Computed values

According to WC, ScAuSn (Pnma) (remark: doubtful: it includes the strain energy of another functional's geometry) has a relative energy E_rel (reference: P-62m structure) of 2.77 meV atom⁻¹. At the r2SCAN-L level, HfRuGe (Ima2, no. 46) (remark: doubtful: it includes the strain energy of another functional's geometry) shows a relative energy E_rel (reference: P-62m structure) of -14.30 meV atom⁻¹. At the MACE-MPA-0 (machine-learned potential) level, Ca2In (I4/mmm) shows a relative energy E_rel (reference: P-62m structure) of 24.32 meV atom⁻¹. According to WC, HgScAu (Cmcm) (remark: doubtful: it includes the strain energy of another functional's geometry) has a relative energy E_rel (reference: P-62m structure) of -34.50 meV atom⁻¹. At the PBEsol+D3(BJ) level, BaSb (P63/mmc) (remark: doubtful: it includes the strain energy of another functional's geometry) shows a relative energy E_rel (reference: P-62m structure) of 345.1 meV atom⁻¹. According to HISS, ZrIrSi (P2_1/m, no. 11) (remark: doubtful: it includes the strain energy of another functional's geometry) has a relative energy E_rel (reference: P-62m structure) of 25.82 meV atom⁻¹. According to MS0, YNiIn (P6_3/mmc, no. 194) (remark: doubtful: it includes the strain energy of another functional's geometry) has a relative energy E_rel (reference: P-62m structure) of 105.7 meV atom⁻¹. At the WC level, AgZn5 (F-43m, no. 216) (remark: doubtful: it includes the strain energy of another functional's geometry) shows a relative energy E_rel (reference: P-62m structure) of 75.97 meV atom⁻¹.